Calculated properties

adsorbate-free Si(001)-(2x1), band of the bend of OH bonded to Si (mixed with the Si-O stretch of OH bonded to Si; one mode per cell) at the reacting site after the step H2O(g) → OH* + H* (at the two atoms of one dimer (bare Si and bare Si)), A_cell = 2.4 nm²
functional: r2SCAN+rVV10
remark: the product may have lower forms
band composition (share of the assigned motion): 48 %